Computed values

Task: estimate the r2SCAN ΔSCF on r2SCAN+rVV10 geometries result for a surface N atom (bonded to 2 H and Si, and to Hf of the adsorbate; 0.1 Å above the adsorbate-free surface's top heavy atom) beside the adsorbed product of the step N-Hf(NMe2)3* + NH3 → N-Hf(NH2)(NMe2)2* + HNMe2 (earlier: Hf(NMe2)4 binds at N-H and loses NMe2 as HNMe2) on (0001) face of beta-Si3N4 bearing 6.0 NH2 and 6.0 NH species per square nanometre (coverage 0.67 × 10¹⁴ cm⁻²) (remark: its lab check passed, but had no case like this; the product may have lower forms).
Answer: N 1s core ionization energy (relative to the vacuum level of the surface with no adsorbate, calibrated using one experimental peak) 402.63 eV, N 1s binding energy shift relative to the substrate peak 2.21 eV, N 1s XPS shift due to initial-state effects, measured from the substrate's own peak 1.45 eV and final-state relaxation term in BE(N 1s) − BE(substrate N 1s) 0.76 eV

Task: estimate the r2SCAN ΔSCF on r2SCAN+rVV10 geometries result for an N atom (bonded to 2 C and Si, and to Ru of the surface; one of 3 alike) of intact adsorbed SiH(NMe2)3 on bare Ru(0001) (coverage 0.99 per nm²) (remark: its lab check passed, but had no case like this; at best metastable, as a reacted form is lower).
Answer: binding energy E_b of the nitrogen 1s level with respect to the Fermi energy after calibration to one experimental line 399.68 eV

Q: What does HSE06 ΔSCF on r2SCAN+rVV10 geometries give for an N atom (in C4H13N2Si; bonded to 2 C and Si; one of 2 alike) of reacted SiH(NMe2)3 (split into C4H13N2Si (on O) and C2H6N (on Si)) on surface of dried amorphous SiO2, with exposed Si atoms under strain and 1.4 free OH per square nanometre (coverage 0.69 × 10¹⁴ cm⁻²) (remark: its lab check passed, but had no case like this; one small patch, and a learned potential made the glass; the surface is metastable, as it has a lower form; other products may be lower)?
A: The N 1s core ionization energy (relative to the vacuum level of the surface with no adsorbate, calibrated using one experimental peak) is 404.18 eV.

Task: estimate the RPBE ΔSCF on r2SCAN+rVV10 geometries result for a surface N atom (bonded to H and 5 Ti; level with the adsorbate-free surface's top heavy atom) beside reacted HCOOH (split into CHO2 (on Ti) and H (on N)) on clean TiN(100) surface (coverage 0.86 × 10¹⁴ cm⁻²) (remark: its lab check passed, but had no case like this; other products may be lower).
Answer: binding energy E_b of the nitrogen 1s level with respect to the Fermi energy after calibration to one experimental line 397.64 eV and N 1s binding energy shift relative to the substrate peak 0.42 eV

Task: estimate the r2SCAN ΔSCF on r2SCAN+rVV10 geometries result for an N atom (in C9H24HfN3; bonded to 2 C and Hf, and to Hf of the surface) of the adsorbed product of the step O-H* + Hf(NEtMe)4 → O-Hf(NEtMe)3* + HNEtMe on hydroxylated monoclinic HfO2 (001) facet with 7.6 μ-OH groups per nm² (coverage 0.95 × 10¹⁴ cm⁻²) (remark: its lab check passed, but had no case like this; the product may have lower forms).
Answer: N 1s core ionization energy (relative to the vacuum level of the surface with no adsorbate, calibrated using one experimental peak) 402.74 eV

Q: What does PBEsol ΔSCF on r2SCAN geometries give for an added N atom (bonded to 3 Ti at 2.08 to 2.27 Å and 2 Hf at 2.14 to 2.30 Å; 1.4 Å outside the electrode's outer plane that the polarization points away from) at N on O's site (1.4 Å outside the electrode's outer plane that the polarization points away from) in a stack of orthorhombic Hf0.5Zr0.5O2 thin film between (111)-oriented TiN electrodes (remark: atoms' shifts narrowly missed their lab check; one small model of the interface; the stack's own moments are left out)?
A: The binding energy of the nitrogen 1s core level from the Fermi energy, calibrated using one experimental line is 397.12 eV, the N 1s BE shift vs. the mean BE inside the defect-free electrode is -0.20 eV, the N 1s binding energy shift due to initial-state effects, relative to the line averaged over the electrode interior before the defect is introduced is -0.27 eV and the N 1s BE shift due to core-hole screening, relative to the mean line inside the electrode with the defect absent is 0.07 eV.

Task: estimate the r2SCAN ΔSCF on r2SCAN+rVV10 geometries result for a surface N atom (bonded to 4 Al; 2.7 Å below the surface's top heavy atom; one of 6 alike) of AlN(10-10), with one NH2 on each top Al and one H on each top N (remark: its lab check passed, but had no case like this).
Answer: N 1s ionization potential (IP, relative to vacuum, aligned to one experimental line) 400.91 eV, N 1s binding energy shift relative to the substrate peak 0.04 eV, N 1s XPS shift due to initial-state effects, measured from the substrate's own peak -0.11 eV and final-state relaxation term in BE(N 1s) − BE(substrate N 1s) 0.15 eV

Q: What does PBEsol ΔSCF on r2SCAN+rVV10 geometries give for an N atom (in C6H18HfN3; bonded to 2 C and Hf, and to Ir of the surface; one of 2 alike) of the adsorbed product of the step Hf(NMe2)4 → Hf(NMe2)3* + NMe2* on bare Ir(111) slab (coverage 0.98 × 10¹⁴ cm⁻²) (remark: its lab check passed, but had no case like this; the product may have lower forms)?
A: The binding energy E_b of the nitrogen 1s level with respect to the Fermi energy after calibration to one experimental line is 398.77 eV.

Task: estimate the r2SCAN ΔSCF on r2SCAN+rVV10 geometries result for an N atom (in N2, which has no bond to the surface; bonded to N; one of 2 alike) of reacted N2O (split into N2 (with no bond to the surface) and O (on Si)) on Si(100)-(2×1), with one F on each dimer atom (coverage 0.85 per nm²) (remark: other products may be lower; less sure, as electrons probably drifted into a level that the hole pulls down).
Answer: N 1s core ionization energy (relative to the vacuum level of the surface with no adsorbate, calibrated using one experimental peak) 408.38 eV

Task: estimate the HSE06 ΔSCF on r2SCAN+rVV10 geometries result for an N atom (in C4H12HfN2; bonded to 2 C and Hf, and to Zn of the surface; one of 2 alike) of the adsorbed product of the step Hf(NMe2)3* → Hf(NMe2)2* + NMe2* (earlier: Hf(NMe2)4 dissociates at its bond to NMe2) on clean wz-ZnO(10-10) surface (coverage 0.75 × 10¹⁴ cm⁻²) (remark: its lab check passed, but had no case like this; the product may have lower forms).
Answer: N 1s core ionization energy (relative to the vacuum level of the surface with no adsorbate, calibrated using one experimental peak) 403.42 eV